DFT results

amorphous SiO2 with 4.1 OH per 100 Å² of surface, reaction [CHO2]* + MoO2Cl2 → Cl* + [CHO2]MoO2Cl at a full inhibitor layer of HCOOH (bound by HCOOH + OH* → CHO2* + H2O; 4.1 per nm²), 1.45 nm² supercell, gas pressure 10 Pa
functional: transition-state theory on rev-vdW-DF2//r²SCAN+rVV10
remark: not checked against measurements; an unconfirmed saddle; one patch of a glass that a learned potential made; the slab has a lower form; with estimated vibrations
activation energy for reaction out of the adsorbed state from the Arrhenius equation at 400 °C: 1.83 eV
log10(k/s⁻¹) from the adsorbed state at 400 °C: -1.3
log10(k_−1/s⁻¹) for the reverse step at 400 °C: 4.4
log10 of the reaction probability per impingement at T = 400 °C: -13.3

amorphous Si3N4 with 4.3 NH2 and 4.3 NH per nm², reaction N-H* + Hf(NO3)4 → N-Hf(NO3)3* + HNO3, 1.16 nm² cell, gas at 10 Pa
functional: transition-state theory on HSE06-D3(BJ)//r²SCAN+rVV10
remark: r2SCAN+rVV10 missed its lab check on sticking probabilities; crowded by its periodic images; its edge-sharing tetrahedra may be unusually reactive; one patch of a glass that a learned potential made; the slab has a lower form
activation energy for reaction out of the adsorbed state from the Arrhenius equation at 250 °C: 1.00 eV
log10(k/s⁻¹) from the adsorbed state at 250 °C: 2.5
log10(k_−1/s⁻¹) for the reverse step at 250 °C: 11.5
log10 of the reaction probability per impingement at T = 250 °C: -0.6

pristine Ru(0001), reaction [C4H10O3P]H* + Hf(NMe2)4 → [C4H10O3P]Hf(NMe2)3* + HNMe2 (Hf(NMe2)4 = tetrakis(dimethylamido)hafnium) at a full inhibitor layer of butylphosphonic acid (bound by BuPO3H2 → PC4H10O3* + ½ H2; 5.7 per nm²), less one molecule per cell,, 1.57 nm² supercell, gas pressure 10 Pa
functional: transition-state theory on rev-vdW-DF2//r²SCAN+rVV10
remark: not checked against measurements; a lower path may exist; an inhibitor lifts off the surface, over an unknown barrier; from a constrained structure, not a true saddle; the reference layer relaxed to a lower form; with estimated vibrations
activation energy for reaction out of the adsorbed state from the Arrhenius equation at 250 °C: 0.90 eV
log10(k/s⁻¹) from the adsorbed state at 250 °C: -0.1
log10 of the reaction probability per impingement at T = 250 °C: -15.0

pristine W(110), reaction HfCp(NMe2)3 → C11H22HfN3* + H* (by C-H scission; HfCp(NMe2)3 = (cyclopentadienyl)tris(dimethylamido)hafnium) at a full inhibitor layer of benzaldehyde (bound by benzaldehyde → C7H5O* + ½ H2; 2.0 per nm²), less one molecule per cell,, 1.48 nm² supercell, gas pressure 10 Pa
functional: transition-state theory on rev-vdW-DF2//r²SCAN+rVV10
remark: not checked against measurements; an unconfirmed saddle; with estimated vibrations
activation energy for reaction out of the adsorbed state from the Arrhenius equation at 250 °C: 0.47 eV
log10(k/s⁻¹) from the adsorbed state at 250 °C: 8.6
log10(k_−1/s⁻¹) for the reverse step at 250 °C: 3.7
log10 of the reaction probability per impingement at T = 250 °C: 0.0